Simulation summary

When K/1T-PtSe$_{2}$ monolayer with one upper-face Se monovacancy (one K atom, no substrate) (where it lands from above, in a periodic sheet of 47 atoms) is calculated with HSE06+rVV10 on r2SCAN+rVV10 geometries, the energy of the highest occupied state referenced to the atom-side vacuum level is -4.73 eV and the E$_{LUMO}$ vs. vacuum level on the side with the atom is -3.93 eV.
When single Pt atom on freestanding pristine monolayer 1H-MoS$_{2}$ (where it lands, in a periodic sheet of 81 atoms) is calculated with r2SCAN+rVV10, the energy of the highest occupied state referenced to the atom-side vacuum level is -5.84 eV and the E$_{LUMO}$ vs. vacuum level on the side with the atom is -4.25 eV.
When one Pd atom adsorbed on 2% biaxially tensile-strained free-standing monolayer h-BN with a single B vacancy (where it lands, in a periodic sheet of 71 atoms) is calculated with r2SCAN+rVV10, the energy of the highest occupied state referenced to the atom-side vacuum level is -4.66 eV and the E$_{LUMO}$ vs. vacuum level on the side with the atom is -4.20 eV.
We ran r2SCAN+rVV10 on one Zn atom on free-standing monolayer 1H-WSe2 with two Se vacancies, one in each face and as close as they can be (where it lands, in a periodic sheet of 79 atoms) and found that its energy of the highest occupied state referenced to the atom-side vacuum level is -4.79 eV and its E$_{LUMO}$ vs. vacuum level on the side with the atom is -4.29 eV.
We ran r2SCAN+rVV10 on single Co atom on free-standing monolayer 1H-WS$_{2}$ with a V_WS6 vacancy complex (one W and its six S neighbours missing) (where it lands, in a periodic sheet of 74 atoms) and found that its energy of the highest occupied state referenced to the atom-side vacuum level is -5.77 eV and its E$_{LUMO}$ vs. vacuum level on the side with the atom is -5.33 eV.
When Ni adatom on free-standing 1H-MoS$_{2}$ monolayer with a θ = 21.8° 5-7 tilt GB featuring S-S bonds (where it lands, in a periodic sheet of 120 atoms) is calculated with r2SCAN+rVV10 (remark: the cell has a second, opposite boundary), the energy of the highest occupied state referenced to the atom-side vacuum level is -5.51 eV and the E$_{LUMO}$ vs. vacuum level on the side with the atom is -5.45 eV.
When free-standing monolayer 1T-PtSe2 with one Se vacancy in the upper face (in a periodic sheet of 47 atoms) is calculated with HSE06+rVV10 on r2SCAN+rVV10 geometries, the highest filled level relative to the vacuum (upper face) is -5.93 eV and the lowest empty level relative to the vacuum (upper face) is -4.52 eV.
When Ti adatom on freestanding pristine 1H-MoS$_{2}$ monolayer, biaxially stretched by 4% (where it lands, in a periodic sheet of 81 atoms) is calculated with r2SCAN+rVV10 (remark: the spin state depends on the k-mesh), the energy of the highest occupied state referenced to the atom-side vacuum level is -4.43 eV and the E$_{LUMO}$ vs. vacuum level on the side with the atom is -4.28 eV.
When free-standing monolayer 1H-MoS2 with a vacancy of one Mo and three of its S neighbours (cut from the upper face) (in a periodic sheet of 77 atoms) is calculated with HSE06+rVV10 on r2SCAN+rVV10 geometries, the highest filled level relative to the vacuum (upper face) is -6.18 eV and the lowest empty level relative to the vacuum (upper face) is -4.74 eV.
We ran HSE06+rVV10 on r2SCAN+rVV10 geometries on Cu/1H-WSe$_{2}$ free-standing monolayer with two adjacent top-face Se monovacancies (one Cu atom) (where it lands from above, in a periodic sheet of 79 atoms) and found that its energy of the highest occupied state referenced to the atom-side vacuum level is -4.95 eV and its E$_{LUMO}$ vs. vacuum level on the side with the atom is -4.09 eV.
We ran HSE06+rVV10 on r2SCAN+rVV10 geometries on Mo adatom on freestanding pristine 1H-WSe$_{2}$ monolayer, biaxially stretched by 2% (where it lands, in a periodic sheet of 81 atoms) and found that its energy of the highest occupied state referenced to the atom-side vacuum level is -4.22 eV and its E$_{LUMO}$ vs. vacuum level on the side with the atom is -3.87 eV.
We ran HSE06+rVV10 on r2SCAN+rVV10 geometries on one gold atom on free-standing monolayer 1H-WS$_{2}$ with one tungsten vacancy (where it lands, in a periodic sheet of 80 atoms) and found that its energy of the highest occupied state referenced to the atom-side vacuum level is -5.61 eV and its E$_{LUMO}$ vs. vacuum level on the side with the atom is -4.72 eV.